{"compound": "a-InGaZnO₄ at a low density of 4.75 g/cm³", "system": "Zn atom (bonded to 4 O; 3.94 Å from the defect) at an O vacancy holding one H (charge -1; as H on metal; the missing O was bonded to 2 In and 1 Ga; nearest metals Ga at 1.7 Å, In at 2.6 Å, Ga at 3.2 Å, Zn at 3.3 Å and In at 3.5 Å)", "method": "LAK on r2SCAN geometries", "remark": "such values missed their lab check; a learned potential made the glass; it may ionize in a larger cell; metals trap two of the electrons, and in HSE06 such forms are almost never as stable as charge +1", "C_Q(⁶⁷Zn) [MHz]": 29.5}
{"compound": "In-Zn-O in the amorphous phase (In:Zn at. ratio 1:5)", "system": "Zn atom (bonded to 4 O at 1.94 to 2.08 Å), undefected host, quenched structure no. 1", "method": "r2SCAN with semicore states", "remark": "such values missed their lab check; a learned potential made the glass", "C_Q(⁶⁷Zn) [MHz]": -19.6}
{"compound": "amorphous In-Ga-Zn oxide (In:Ga:Zn = 1:1:2)", "system": "Zn atom (bonded to 5 O; 3.41 Å from the defect) at an O vacancy (charge 0; the missing O was bonded to 2 In and 2 Zn; nearest metals Zn at 1.7 Å, In at 2.2 Å, In at 2.6 Å, Zn at 3.0 Å and Ga at 3.1 Å)", "method": "HSE06 on r2SCAN geometries", "remark": "such values missed their lab check; a learned potential made the glass", "C_Q(⁶⁷Zn) [MHz]": 29.9}
{"compound": "amorphous phase of In-Ga-Zn-O with 1:1:4 cation stoichiometry", "system": "Zn atom (bonded to 4 O; 2.87 Å from the defect) at an O vacancy holding two H (charge +2; as one H on metal and a hydroxyl; the missing O was bonded to 1 Ga and 2 Zn; nearest metals Ga at 1.8 Å, Zn at 1.9 Å, Zn at 2.9 Å, Ga at 3.3 Å and Zn at 3.4 Å)", "method": "HSE06 on r2SCAN geometries", "remark": "such values missed their lab check; a learned potential made the glass; the sign means little, as η is near 1", "C_Q(⁶⁷Zn) [MHz]": 37.1}
{"compound": "In-Zn-O in the amorphous phase (In:Zn at. ratio 1:3)", "system": "Zn atom (bonded to 4 O at 1.93 to 2.07 Å), undefected host, quenched structure no. 2", "method": "LAK on r2SCAN geometries", "remark": "such values missed their lab check; a learned potential made the glass", "C_Q(⁶⁷Zn) [MHz]": 22.5}
{"compound": "amorphous phase of In-Ga-Zn-O with 2:1:1 cation stoichiometry", "system": "Zn atom (neighbours O at 1.89, 1.94, 1.97 and 2.32 Å; nearest metal Zn at 3.21 Å; 1.89 Å from the defect) at an O vacancy (charge +2; the missing O was bonded to 1 In, 1 Ga and 2 Zn; nearest metals Zn at 1.9 Å, In at 2.4 Å, Zn at 2.8 Å, Ga at 2.8 Å and Ga at 3.6 Å)", "method": "HSE06 on r2SCAN geometries", "remark": "such values missed their lab check; a learned potential made the glass; includes a lasting rearrangement of the glass", "C_Q(⁶⁷Zn) [MHz]": 33.4, "quadrupolar asymmetry parameter ηQ": 0.36}
{"compound": "amorphous phase of In-Ga-Zn-O with 10:1:1 cation stoichiometry", "system": "Zn atom (bonded to 5 O; 3.48 Å from the defect) at an O vacancy holding one H (charge +1; as H on metal; the missing O was bonded to 4 In; nearest metals In at 2.0 Å, In at 2.3 Å, In at 2.6 Å, In at 2.7 Å and Ga at 3.4 Å)", "method": "r2SCAN", "remark": "such values missed their lab check; a learned potential made the glass", "C_Q(⁶⁷Zn) [MHz]": 15.5, "quadrupolar asymmetry parameter ηQ": 0.64}
{"compound": "amorphous phase of In-Ga-Zn-O with 3:1:1 cation stoichiometry", "system": "Zn atom (bonded to 4 O; 3.82 Å from the defect) at an O vacancy holding one H (charge +1; as H on metal; the missing O was bonded to 3 In and 1 Ga; nearest metals Ga at 1.7 Å, In at 2.3 Å, In at 2.6 Å, In at 2.7 Å and In at 3.3 Å)", "method": "LAK on r2SCAN geometries", "remark": "such values missed their lab check; a learned potential made the glass", "C_Q(⁶⁷Zn) [MHz]": -28.8}